Calculated properties

When Si2H6* dissociation to SiH3SiH2* + H* on O/Mo(110) with 10.7 O atoms/nm² (1.12 nm² cell) is calculated with harmonic transition-state theory on RPBE//rev-vdW-DF2 (remark: the layer rearranges into a higher form than its reference, and a lower one may exist; an adsorbate has partly split; an adsorbed state may be short-lived; it may split as it lands; the layer has a lower arrangement that the search missed; the barrier may be too low, as DFT didn't follow the whole path; the reactant is unbound in this method, so this means little), the log10 of the rate constant of the forward reaction in s⁻¹ at 200 °C is 10.0, the log10 of the rate constant of the forward reaction in s⁻¹ at 300 °C is 10.7 and the log10 of the rate constant of the forward reaction in s⁻¹ at 400 °C is 11.2.
We ran harmonic transition-state theory on r2SCAN+rVV10//rev-vdW-DF2 on the reaction Ru(Me-amd)2* → Ru(CH3NC(CH3)NCH2)(Me-amd)* + H* on Ru(0001) (Me-amd: N,N'-dimethylacetamidinate) (remark: the same calculation in rev-vdW-DF2 missed its lab check on barriers) and found that its log10 of the rate constant of the forward reaction in s⁻¹ at 200 °C is 9.6, its log10 of the rate constant of the forward reaction in s⁻¹ at 300 °C is 10.2, its log10 of the rate constant of the forward reaction in s⁻¹ at 400 °C is 10.6 and its log10 of the reverse rate constant in s⁻¹ at 300 °C, per site at unit coverages is 5.1.
We ran harmonic transition-state theory on rev-vdW-DF2 on splitting of HCOOH* into co-products HCO* and OH* on the (111) face of rhodium (remark: this method missed its lab check on barriers) and found that its log10 of the rate constant of the forward reaction in s⁻¹ at 200 °C is 6.9, its log10 of the rate constant of the forward reaction in s⁻¹ at 300 °C is 7.8, its log10 of the rate constant of the forward reaction in s⁻¹ at 400 °C is 8.4, its log10 of the reverse rate constant in s⁻¹ at 300 °C, per site at unit coverages is 7.5 and its reactive sticking coefficient at 300 °C (log10) is -2.4.
We ran harmonic transition-state theory on r2SCAN+rVV10//rev-vdW-DF2 on the reaction AlH2Cl* → AlH2* + Cl* on Ir(111) (remark: the same calculation in rev-vdW-DF2 missed its lab check on barriers; a bond is so stretched that an adsorbate may be little more than its pieces; the barrier may be far too high, as the path may not begin at the reactant's lowest pose) and found that its log10 of the rate constant of the forward reaction in s⁻¹ at 200 °C is -3.0, its log10 of the rate constant of the forward reaction in s⁻¹ at 300 °C is -0.3, its log10 of the rate constant of the forward reaction in s⁻¹ at 400 °C is 1.7 and its log10 of the reverse rate constant in s⁻¹ at 300 °C, per site at unit coverages is 9.8.